Relaxed structures from a DFT study of SiH2I adsorbed on Si-terminated CoSi2(111) precovered with 2.7 Me-amd per nm²

They can include metastable forms and reference structures, such as a clean host or a free molecule. Learned potentials proposed many of the starting structures, and made any amorphous part.

A slab (C16Co48H36N8Si96), relaxed in rev-vdW-DF2 with the first 72 atoms held:
204
Lattice="13.1029 0 0 -6.5515 11.3475 0 0 0 27.5" pbc="T T F"
Si 4.368 0 6
Si 10.919 0 6
Si 1.092 1.891 6
Si 7.643 1.891 6
Si -2.184 3.783 6
Si 4.368 3.783 6
Si 1.092 5.674 6
Si 7.643 5.674 6
Si -2.184 7.565 6
Si 4.368 7.565 6
Si -5.46 9.456 6
Si 1.092 9.456 6
Co 2.184 0 6.772
Co 8.735 0 6.772
Co -1.092 1.891 6.772
Co 5.46 1.891 6.772
Co 2.184 3.783 6.772
Co 8.735 3.783 6.772
Co -1.092 5.674 6.772
Co 5.459 5.674 6.772
Co -4.368 7.565 6.772
Co 2.184 7.565 6.772
Co -1.092 9.456 6.772
Co 5.459 9.456 6.772
Si 0 0 7.544
Si 6.551 0 7.544
Si 3.276 1.891 7.544
Si 9.827 1.891 7.544
Si 0 3.783 7.544
Si 6.551 3.783 7.544
Si -3.276 5.674 7.544
Si 3.276 5.674 7.544
Si 0 7.565 7.544
Si 6.551 7.565 7.544
Si -3.276 9.456 7.544
Si 3.276 9.456 7.544
Si 2.184 0 9.088
Si 8.735 0 9.088
Si -1.092 1.891 9.088
Si 5.46 1.891 9.088
Si 2.184 3.783 9.088
Si 8.735 3.783 9.088
Si -1.092 5.674 9.088
Si 5.459 5.674 9.088
Si -4.368 7.565 9.088
Si 2.184 7.565 9.088
Si -1.092 9.456 9.088
Si 5.459 9.456 9.088
Co 0 0 9.861
Co 6.551 0 9.861
Co 3.276 1.891 9.861
Co 9.827 1.891 9.861
Co 0 3.783 9.861
Co 6.551 3.783 9.861
Co -3.276 5.674 9.861
Co 3.276 5.674 9.861
Co 0 7.565 9.861
Co 6.551 7.565 9.861
Co -3.276 9.456 9.861
Co 3.276 9.456 9.861
Si 4.368 0 10.633
Si 10.919 0 10.633
Si 1.092 1.891 10.633
Si 7.643 1.891 10.633
Si -2.184 3.783 10.633
Si 4.368 3.783 10.633
Si 1.092 5.674 10.633
Si 7.643 5.674 10.633
Si -2.184 7.565 10.633
Si 4.368 7.565 10.633
Si -5.46 9.456 10.633
Si 1.092 9.456 10.633
Si 0.036 0 12.185
Si 6.57 0.04 12.164
Si 3.271 1.915 12.173
Si 9.826 1.896 12.176
Si -0.029 3.794 12.187
Si 6.548 3.801 12.194
Si 3.268 5.655 12.174
Si 9.814 5.67 12.168
Si -0.012 7.529 12.171
Si 6.578 7.537 12.186
Si -3.288 9.445 12.159
Si 3.288 9.454 12.167
Co 4.36 0.019 12.888
Co 4.374 7.553 12.906
Co 1.095 9.457 12.903
Co 4.391 11.344 12.908
Co 1.104 1.937 12.953
Co 7.66 1.925 12.992
Co 4.353 3.771 12.992
Co 10.878 3.791 12.96
Co 1.095 5.643 12.994
Co 7.681 5.67 13.031
Co -2.224 7.545 12.965
Co 7.656 9.424 12.977
Si -1.092 9.466 13.517
Si 2.186 0.006 13.65
Si 2.186 7.564 13.634
Si -1.089 1.895 13.679
Si 5.473 1.886 13.703
Si -1.1 5.677 13.711
Si 5.454 5.67 13.676
Si 5.463 9.444 13.678
Si 2.2 11.345 13.652
Si 2.194 3.79 13.834
Si 8.726 3.785 13.838
Si 8.728 7.563 13.836
Si 4.346 0.01 15.173
Si 10.885 3.777 15.246
Si 4.348 7.566 15.192
Si 1.093 9.48 15.207
Si 4.406 11.327 15.189
Si 1.109 1.925 15.257
Si 7.667 1.925 15.324
Si 4.35 3.739 15.323
Si 1.139 5.662 15.321
Si -2.222 7.582 15.278
Si -5.441 9.432 15.294
Si 7.666 5.657 15.359
Co -1.141 9.477 15.73
Co 2.159 0.019 15.92
Co 8.757 0.014 15.928
Co 5.45 5.645 15.946
Co 2.175 7.596 15.9
Co 5.496 1.807 16.008
Co -1.073 1.904 15.983
Co -1.061 5.722 16.02
Co 5.463 9.452 15.988
Co 2.197 3.777 16.361
Co 8.77 3.788 16.395
Co -4.372 7.57 16.364
Si 3.34 1.78 16.623
Si 9.907 1.764 16.614
Si -0.093 3.805 16.585
Si -3.155 5.695 16.628
Si 6.408 7.55 16.599
Si 3.272 9.465 16.606
Si 6.541 11.343 16.648
Si 6.5 3.755 16.731
Si 3.305 5.763 16.703
Si -0.006 7.729 16.669
Si -3.219 9.541 16.655
Si 0.022 11.133 16.735
H 1.153 1.887 18.416
N 8.859 3.593 18.416
H -2.147 3.741 18.43
N 1.991 3.816 18.386
H 7.492 5.88 18.431
N 8.606 7.647 18.384
H 4.316 0.059 18.52
N 3.087 5.837 18.523
N -0.081 8.138 18.504
N -3.266 9.592 18.487
N 0.35 10.492 18.518
H 4.493 3.557 18.599
N 6.563 3.575 18.558
H 4.28 7.544 18.593
H 7.795 1.013 18.666
H -0.358 6.077 18.686
C 1.38 2.702 19.114
C 10.132 3.596 19.138
C 2.417 4.836 19.123
C 7.901 6.612 19.13
C -3.984 8.633 19.105
C 0.1 9.319 19.132
C 7.765 3.49 19.16
C -2.841 10.79 19.199
C 7.395 0.248 19.346
C 5.324 3.496 19.311
C 3.651 6.95 19.272
C -0.403 6.967 19.331
H 2.846 0.052 19.517
H 0.429 2.991 19.6
H 10.314 2.641 19.665
H -1.434 7.022 19.729
H 7.053 7.021 19.711
H 2.869 7.623 19.668
H 5.221 2.534 19.846
H 8.58 6.089 19.829
H 2.06 2.307 19.891
H 10.175 4.417 19.88
H 6.596 0.708 19.956
H 5.232 4.325 20.034
H 1.669 11.278 20.003
H 4.289 6.603 20.104
H -2.223 10.55 20.078
H 0.302 6.845 20.166
C 2.208 4.852 20.616
C -4.216 8.695 20.594
C 0.064 9.296 20.647
C 7.855 3.313 20.654
H 7.81 8.8 20.803
H 8.548 2.498 20.908
H 1.176 4.574 20.869
H 2.42 5.836 21.047
H -0.764 8.674 21.008
H 6.882 3.094 21.102
H 2.867 4.116 21.107
H 8.251 4.226 21.129
H -3.884 7.767 21.084
H 0.996 8.867 21.055
H -3.698 9.537 21.06
H -0.055 10.296 21.071
